Compound  Symmetry  Case  Method  Result
cubic Zr₃VO  Pm-3m  -  AM05+SOC  average DOS within approximately ±0.2 eV of the Fermi level 0.876 states/eV per atom
cubic ScZrRu₂  Fm-3m  -  LDA  average DOS within approximately ±0.2 eV of the Fermi level 0.392 states/eV per atom; average Fermi velocity 7.026 10⁵ m/s
tetragonal Ta₂Si₃C₄Ge  I-4m2  ε_biax = -3% in the (110) plane  optB88-vdW  average DOS within approximately ±0.2 eV of the Fermi level 0.557 states/eV per atom
V5Cu  Cmmm  -  MGGAC  average DOS within approximately ±0.2 eV of the Fermi level 0.998 states/eV per atom
tetragonal Ir₃Cu  P4/mmm  -  vdW-DF-C09  average DOS within approximately ±0.2 eV of the Fermi level 0.723 states/eV per atom; average Fermi velocity 5.221 10⁵ m/s
tetragonal Ti₄TaAg₃Al₂  P4mm  in the Ti₄TaRu₃Al₂ lattice  PBEsol  average DOS within approximately ±0.2 eV of the Fermi level 0.981 states/eV per atom; spin polarization ratio near the Fermi energy 1.96 %; largest on-site spin moment 0.469 μ_B
In3AuSb4  I-42m  -  MS-PBEl  average DOS within approximately ±0.2 eV of the Fermi level 0.513 states/eV per atom
rhombohedral Ti₃S₃Se₂Te  R3  P = 1.5 GPa  SOGGA11  average DOS within approximately ±0.2 eV of the Fermi level 0.318 states/eV per atom